DFT results

| Compound | Symmetry | Method | Shear modulus [GPa] | Young's modulus (Y) [GPa] |
|---|---|---|---|---|
| NiAsO3 | R-3 | r2SCAN+U | 34 | 87 |
| Sr2AgCd | Amm2 | r2SCAN+rVV10 | 11 | 30 |
| AgPN₂ | I4̄2d | r2SCAN meta-GGA | 89 | 231 |
| Ti₂VO₅ | C2/c | r2SCAN+U+rVV10 | 86 | 225 |
| HfMoSi | Pnma | r2SCAN+rVV10 | 116 | 291 |
| Y₅Nb₂O₁₂ | P1̄ | r2SCAN meta-GGA | 74 | 191 |
| Fe₅Ni₂ | C2/m | r2SCAN meta-GGA | 66 | 176 |
| Ag₃BiTe₃ | R3̄ | r2SCAN meta-GGA | 14 | 38 |